Simulation summary

| crystal | space group | system | functional | remark | result |
|---|---|---|---|---|---|
| Ba2CuAuO4 | P4/mmm, tetragonal | - | PBEsol+DMFT | doubtful: the cells may be in different spin or electronic states, so their differences needn't come from the stated change | largest lasting magnetic moment of any d shell in the paramagnetic regime 0.010 Bohr magnetons; highest instantaneous on-site magnetic moment of the d electrons 0.471 Bohr magnetons |
| NbRhCoGa | F-43m, cubic | (110)-oriented surface, d_slab = 6.4 Å | PBEsol+DMFT | - | largest lasting magnetic moment of any d shell in the paramagnetic regime 0.340 Bohr magnetons; highest instantaneous on-site magnetic moment of the d electrons 1.738 Bohr magnetons; mass enhancement m*/m 1.300 |
| Ta4W3Mo4 | C2/m, monoclinic | - | PBEsol+DMFT | - | largest lasting magnetic moment of any d shell in the paramagnetic regime 0.095 Bohr magnetons; highest instantaneous on-site magnetic moment of the d electrons 1.732 Bohr magnetons; mass enhancement m*/m 1.029 |
| TiNbRuAl5 | P4/mmm, tetragonal | - | PBEsol+DMFT | - | largest lasting magnetic moment of any d shell in the paramagnetic regime 0.185 Bohr magnetons; highest instantaneous on-site magnetic moment of the d electrons 1.729 Bohr magnetons; mass enhancement m*/m 1.138 |
| Mg3ZrCu8 | P3m1, trigonal | substitutional Co impurity at the Cu site (site 1 of 4), on 1 of 24 sublattice sites | PBEsol+DMFT | - | largest lasting magnetic moment of any d shell in the paramagnetic regime 0.746 Bohr magnetons; highest instantaneous on-site magnetic moment of the d electrons 1.476 Bohr magnetons |
| Na2CrF4 | P21/c | (010) surface, 18.7 Å film | PBEsol+DMFT | - | largest lasting magnetic moment of any d shell in the paramagnetic regime 3.924 Bohr magnetons; highest instantaneous on-site magnetic moment of the d electrons 3.951 Bohr magnetons |
| CoAg2Cu | R3m, rhombohedral | - | PBEsol+DMFT | - | largest lasting magnetic moment of any d shell in the paramagnetic regime 1.575 Bohr magnetons; highest instantaneous on-site magnetic moment of the d electrons 1.854 Bohr magnetons; mass enhancement m*/m 5.996 |
| ZrMnRh2 | P4/mmm, tetragonal | - | PBEsol+DMFT | not the ground state | largest lasting magnetic moment of any d shell in the paramagnetic regime 3.858 Bohr magnetons; highest instantaneous on-site magnetic moment of the d electrons 3.971 Bohr magnetons |
| CaYNi2As2 | P-3m1 | Sb substituting for As, 12.5% Sb | PBEsol+DMFT | - | largest lasting magnetic moment of any d shell in the paramagnetic regime 0.074 Bohr magnetons; highest instantaneous on-site magnetic moment of the d electrons 0.955 Bohr magnetons |
| CrPt4PdP | P4/mmm | Ni substituting for Pt, 1 in 16 | PBEsol+DMFT | - | largest lasting magnetic moment of any d shell in the paramagnetic regime 3.762 Bohr magnetons; highest instantaneous on-site magnetic moment of the d electrons 3.952 Bohr magnetons |
| Ca4FeMn2C5 | C2/m | - | PBEsol+DMFT | - | largest lasting magnetic moment of any d shell in the paramagnetic regime 2.415 Bohr magnetons; highest instantaneous on-site magnetic moment of the d electrons 2.841 Bohr magnetons |
| A15 Nb3Au | - | - | PBEsol+DMFT | - | largest lasting magnetic moment of any d shell in the paramagnetic regime 0.203 Bohr magnetons; highest instantaneous on-site magnetic moment of the d electrons 1.758 Bohr magnetons |